First-principles data

Compound; Space group; Case; Theory; Result; experimental value
hexagonal Co₄LaB; P6/mmm; (10-12) surface; r2SCAN meta-GGA; work function Φ 3.59 eV; -
trigonal Zr₃NaTe₆; P-3m1; -; r²SCAN+rVV10; "D_calc 5.96 g/cm3; energy relative to competing phases 2 meV atom⁻¹; cohesive energy (E_coh) 4.50 eV per atom; DOS(E_F) 0.35 per eV per atom"; -
In31AsSe32S16; Cm; -; HSEsol; net magnetic moment μ 0.00 Bohr magnetons per atom; -
monoclinic IrAgS₂; P2₁/m; -; r2SCAN meta-GGA; formation energy per atom -0.40 eV per atom; -
MgCdS2; P-4m2; N on S's site; the study of a defect in HSE06 (with r²SCAN's lattice and size correction); "HSE06 donor charge transition level below the conduction band minimum 2.34 eV; defect acceptor charge transition level (CTL) relative to E_V from the HSE06 hybrid functional 0.98 eV; deepest defect energy level above the VBM or below the CBM, whichever is closer (DFT-HSE06) 0.98 eV"; -
Cu2MgSnTe4; I-4; (100) surface; r2SCAN meta-GGA; γ_surf 0.51 J/m^2; -
cubic thorium; Fm-3m; no spin; r²SCAN+rVV10; "D_calc 12.30 g/cm3; cohesive energy (E_coh) 6.36 eV per atom; DOS(E_F) 1.123 per eV per atom"; Th (Fm-3m): density 11.5 g/cm³ (printed as specific gravity), cohesive energy 136.6 kcal/mol (atomization enthalpy at 298 K)
HfTaN; P4/nmm; -; DFT (PBEsol); bulk modulus B_0 239 GPa; -